* shorted metal-ferroelectric-metal structure of Pca2_1 Hf₀.₅Zr₀.₅O₂(111) with Ru(0001) as top and bottom electrodes, 6 cation planes thick, ordered alloy, hcp Ru strained to fit the film, abrupt single-domain model, polarization counted from cubic fluorite, with 1/2 N added for each outermost cation at its top interface, polarized toward the top interface, at the interface that the polarization points toward: r²SCAN+rVV10 (remark: not checked against measurements) furthest extent of the film's oxygen beyond its last cation layer towards the electrode 0.95 Å
* short-circuited TiN(111)/Hf₀.₅Zr₀.₅O₂(001)/TiN(111) capacitor with a polar Pca2_1 film and Ti-terminated electrodes, 8 cation planes thick, ordered alloy, rock-salt TiN strained to fit the film, abrupt single-domain model, polarization counted from cubic fluorite, with 1/2 F added for each outermost cation at its top interface, polarized away from the top interface, at the interface that the polarization points away from: r²SCAN+rVV10 (remark: not checked against measurements) furthest extent of the film's oxygen beyond its last cation layer towards the electrode 1.74 Å